formula  space group  case  method  mean electron effective mass [m_e]
ordered Mg0.5Zn0.5HfO3  R3  (0001) plane strained biaxially by -2.4%  DFT-PBEsol  1.53